Simulation summary

When monoclinic dicesium cadmium tetrabromide (Cs2CdBr4) in P2_1/c is calculated with r2SCAN+rVV10, the energy above the convex hull is 21 meV/atom, the cohesive energy is 2.90 eV atom⁻¹ and the density is 4.22 g/cm3.
When Mg5RhPt6 in Immm is calculated with r2SCAN, the avg. Bader vol. (Mg) is 5.1 Å3, the avg. Bader vol. (Rh) is 16.7 Å3 and the avg. Bader vol. (Pt) is 23.5 Å3.
We ran HSE06 on monoclinic Ag3 F7 Fe1 in Cm and found that its maximum absolute local magnetic moment on Fe (atomic-sphere integration) is 4.08 Bohr magnetons, its maximum absolute local magnetic moment on Ag (atomic-sphere integration) is 0.30 Bohr magnetons and its maximum absolute local magnetic moment on F (atomic-sphere integration) is 0.21 Bohr magnetons.
We ran r2SCAN+rVV10 shifted to the HSE06 gap on triclinic C8H12BiCu2I5N4 in P-1 and found that its index of refraction at 589 nm almost perpendicular to the ab-plane is 2.09, its index of refraction at 589 nm along a principal axis tilted 9° from b is 2.11 and its index of refraction at 4° to the a-axis for a wavelength of 589 nm is 2.21.